PBEsol run on FeIrN4 (space group P2_12_12, orthorhombic) finished: heat of formation = 0.11 eV per atom
SevenNet-0 (machine-learned potential) run on LaNiCuSi2 (space group P4/nmm, tetragonal), +0.5% (001) biaxial strain finished: mean atomic volume = 16.7 A^3/atom
vdW-DF2 run on PbC2O4 (space group C2/c, monoclinic), -0.8% (010) biaxial strain (remark: doubtful) finished: hole effective mass (harmonic mean over directions) = 1.660 m_e
rVV10 run on C5H7Br2N5 (space group Pnma) (remark: doubtful) finished: hole effective mass (harmonic mean over directions) = 2.270 m_e
r²SCAN run on Li2ZnGeSe4 (space group I-42m), on the lattice of Li2ZnGeS4 finished: calculated lowest direct bandgap = 2.103 eV; vs expt.: unstrained Li2ZnGeSe4 (monoclinic, Pc): band gap = 1.86 eV
r²SCAN run on Ir3Co4 (space group R3m, rhombohedral), uniaxial strain ∥ [1-100]: -1% finished: net spin moment = 1.17 μB/atom
HSE06 run on Cs2MgSnTe4 (space group I-42m) finished: calculated band gap = 2.00 eV
HSE06+BSE run on Rb2NaCoH6 (space group P-3m1, trigonal), [0001], [1-100] shear strain component = +2.4% finished: median photon energy of the optical transitions = 6.945 eV
SevenNet-0+D3(BJ) (machine-learned potential) run on C8H10INO (space group P-1) finished: polycrystalline shear modulus in the Voigt-Reuss-Hill approximation = 6.66 GPa, Hill Young's modulus EH = 17.29 GPa, Voigt-Reuss-Hill Poisson ratio ν_VRH = 0.298
MACE-MPA-0 (machine-learned potential) run on LaHfBiO6 (space group P312, trigonal) finished: bulk elastic modulus = 119 GPa
PBEsol run on Hf7Ru (space group I4/mmm, tetragonal) finished: R at 589 nm = 59.69 %, refractive index n (λ = 589 nm) = 2.784, extinction coefficient k at 589 nm = 3.648, refractive index n (λ = 193 nm) = 1.348, extinction coefficient k at 193 nm = 2.294
HSE06 run on TaCo2Al3 (space group P4/mmm, tetragonal) (remark: doubtful: it includes the strain energy of another functional's geometry) finished: heat of formation = -0.41 eV per atom
MACE-MPA-0 (machine-learned potential) run on Cu2Sn2P3Sb (space group C2) finished: mean atomic volume = 23.6 A^3/atom
MACE-MPA-0 (machine-learned potential) run on Sb3S3O (space group P6_3/m, hexagonal) finished: lowest zone-centre optic mode frequency (negative when imaginary) = -93.65 1/cm
rev-vdW-DF2 run on SbOBr (space group P4/nmm), +4.5% biaxial strain in the (001) plane (remark: doubtful) finished: hole effective mass (harmonic mean over directions) = 0.964 m_e
PBEsol run on Cs5AuO2Te (space group P4/mmm, tetragonal) finished: calculated lowest direct bandgap = 1.236 eV
PBEsol run on MnPt4CoNi3 (space group Imm2, orthorhombic), +2% (001) biaxial strain finished: density of electronic states g(E) within roughly 0.2 eV on either side of the Fermi level = 1.098 states/eV per atom, spin polarisation in the vicinity of the Fermi level = -35.57 %, maximum site-projected spin moment = 3.302 μB, elastic strain energy = 12.59 meV atom⁻¹, mean in-plane stress (negative in compression) = 7.663 GPa
PBEsol run on AgAlSTe (space group P1, triclinic), P1 ordering, 58% unlike pairs finished: heat of formation = -0.49 eV per atom
r²SCAN run on Zr3Co2Cu (space group Cmmm, orthorhombic) finished: heat of formation = -0.16 eV per atom
r²SCAN run on NbNi7 (space group Fm-3m, cubic) (remark: doubtful) finished: heat of formation = -0.05 eV per atom
PBEsol+DMFT run on HfMo2VN4 (space group Cm, monoclinic) (remark: doubtful: the cells may differ in a second way, such as a distortion that only some of them made, so their differences needn't come from the stated change) finished: largest long-lived d-shell local moment in the paramagnetic state = 0.323 μB, largest instantaneous d-shell magnetic moment = 1.772 μB
HSE06 run on CaNi3SiGe3O12 (space group R-3, rhombohedral) finished: heat of formation = -1.87 eV per atom
PBEsol run on Cs2HgSe2 (space group C2/m, monoclinic) finished: hole effective mass (harmonic mean over directions) = 0.776 m_e
mBEEF run on Pb2HgSnTeSe3 (space group Pm, monoclinic), at 3 GPa finished: calculated band gap = 0.00 eV
r²SCAN run on Cd5CrNi2O8 (space group P4/mmm), on the lattice of Mg5CrNi2O8 finished: density of electronic states g(E) within roughly 0.4 eV on either side of the Fermi level = 0.157 states/eV per atom, spin polarisation in the vicinity of the Fermi level = -55.90 %, maximum site-projected spin moment = 3.001 μB
PET-OMat-S (machine-learned potential) run on W2Ru5 (space group R-3m, rhombohedral), +1.2% (0001) biaxial strain finished: elastic strain energy = 6.990 meV atom⁻¹, mean in-plane stress (negative in compression) = 6.224 GPa
r²SCAN+rVV10 run on TaCoTe5 (space group Cmcm, orthorhombic) (remark: doubtful) finished: density of electronic states g(E) within roughly 0.4 eV on either side of the Fermi level = 0.480 states/eV per atom
N12 run on FeCo2Pt4Ni (space group P2/m), +1% biaxial strain in the (100) plane, other dimensions held finished: density of electronic states g(E) within roughly 0.2 eV on either side of the Fermi level = 1.191 states/eV per atom, spin polarisation in the vicinity of the Fermi level = -62.05 %, maximum site-projected spin moment = 2.803 μB
r²SCAN run on Ti5Li3 (space group P4/mmm, tetragonal) finished: heat of formation = 0.23 eV per atom
rSCAN run on Sc3InGaN5 (space group Imm2, orthorhombic) finished: calculated band gap = 1.40 eV
HSE06 run on Co2PtAl4 (space group Imm2, orthorhombic) finished: mean atomic volume = 13.2 A^3/atom
HSE06 run on Ru3RhCo6 (space group P3m1, trigonal), uniaxial strain ∥ [1-100]: +1.5% (remark: doubtful) finished: density of electronic states g(E) within roughly 0.2 eV on either side of the Fermi level = 0.442 states/eV per atom